Computed values

## HfTa5C6 (space group P-3m1), neutral V_Ta (site 2 of 3), 48-atom host supercell
HSE06 results
D(E) averaged from about 0.4 eV below to about 0.4 eV above EF: 0.235 states/eV per atom

## Ti5VN3 (space group Cmmm)
vdW-DF-cx results
D(E) averaged from about 0.4 eV below to about 0.4 eV above EF: 0.558 states/eV per atom

## TiTaCu (space group P4/nmm)
optB88-vdW results
D(E) averaged from about 0.2 eV below to about 0.2 eV above EF: 0.950 states/eV per atom

## Sc2GaAl3N6 (space group P3m1), neutral N vacancy (site 3 of 6), 48-atom cell, from the pure elements
HSE06 results
remark: doubtful: it includes the strain energy of another functional's geometry
E_f: 3.56 eV

## Zn3S2Se (space group P3m1), As_Se, 1 out of 4
LDA results
remark: doubtful: the moment doesn't fit the electron count, so bands are partly filled on this k-mesh
total magnetic moment per cell: 0.556 μB
max. atomic spin moment ms: 0.227 μB

## Cs3Bi2 (space group C2/c), Sn substituting for Bi, 25% Sn
HSE12s+SOC results
D(E) averaged from about 0.4 eV below to about 0.4 eV above EF: 0.593 states/eV per atom

## Nb2Co7, film, in (001) orientation,, about 12 Å thick, with ruthenium in place of the outermost cobalt
WC results
net magnetization: 0.26 μB per atom

## ZnSnPSb (space group I212121), Se_P, 1 out of 8
r2SCAN results
unit cell dimension a: 6.014 Å
b: 6.033 Å
lattice constant c: 12.03 Å
avg. dopant–NN distance (4 neighbors): 2.671 Å
volume change per atom: 1.641 %